Calculated properties

formula; space group; system; theory; remark; result
FeAl₆; Cmcm, no. 63; substitutional Sn on the Fe site (SnFe), site fraction 1/4; HSE06; -; electronic density of states near the Fermi level (within about 0.4 eV) 0.333 states/eV per atom
FePtNi₂; Pm, no. 6; -; EAM (force field); -; bulk modulus 193 GPa
BaPt₄Al₄; I4/m, no. 87; -; HSE06; doubtful: it includes the strain energy of another functional's geometry; formation energy per atom -1.08 eV atom⁻¹
LiFePb₂O₆ (001); C2/c, no. 15; t_film = 8.5 Å; HSE06; not the ground state; calculated band gap 0.00 eV
BeZnTe₂ (010); Cm, no. 8; t_film = 10.3 Å; HSE06; -; E_vac − E_CBM 3.24 eV
Y₃Sc₂SiTe₅; C2/m, no. 12; -; HSE06; -; calculated band gap 0.00 eV
double perovskite MgLa₂ZrO₆ (010); -; t_film = 5.8 Å; WC; doubtful: it includes the strain energy of another functional's geometry; E_surf 1.28 J m⁻²
Hf₆In₅Sb (010); Cmmm, no. 65; t_film = 19.8 Å; r2SCAN; -; calculated band gap 0.00 eV
ordered In₀.₇₅Ga₀.₂₅P; Pm3̄m, no. 221; -; r2SCAN; -; "density 5.620 g cm⁻³; average nearest-neighbor distance ⟨dNN⟩ 2.709 Å; a-axis length 5.417 Å; average distance d_avg from In to the 6 nearest atoms 2.709 Å; average distance d_avg from Ga to the 6 nearest atoms 2.709 Å"
tantalum disilicide; P3₁12, no. 151; substitutional Ti on the Si site (TiSi), site fraction 1/18; SevenNet-l3i5 (machine-learned potential); -; substitutional energy 0.44 eV
Sc₅MoN₆; C2/m, no. 12; substitutional P on the N site (PN) (site 2 of 2), site fraction 1/18; HSE06; doubtful: the cells may differ in a second way, such as a distortion that only some of them made, so their differences needn't come from the stated change; substitutional energy 2.96 eV
ScVCr₂O₆; R3, no. 146; neutral missing Sc atom (Va_{Sc}), cell size N_atoms = 40; HSE06; -; "calculated widest band gap in the vicinity of the Fermi level 2.377 eV; calculated energy separation between the highest filled and lowest empty states 2.377 eV; net μ_spin per cell 19 μ_B; largest atomic spin magnetic moment 2.614 μ_B"
Zr₆RuIn (101̄0); R3̄, no. 148; t_film = 4.7 Å; GAM; -; vacuum work function 3.36 eV
ZrAuGa; P6₃mc, no. 186; -; r2SCAN; -; electronic density of states near the Fermi level (within about 0.2 eV) 0.284 states/eV per atom
Sr8ZnBi5; I-4; neutral Bi vacancy (site 1 of 2), 28-atom cell, from the pure elements; PBEsol; -; formation energy 2.33 eV
TiCuAl; P-6m2; (11-20) surface, 10.5 Å film; r2SCAN+rVV10; -; E_surf 2.22 J m⁻²